Calculated properties

## stishovite (silica) (space group P4_2/mnm), neutral silicon vacancy defect, O-rich environment, 24 atoms per supercell
SevenNet-0 (machine-learned potential) results
defect formation energy: 6.8 eV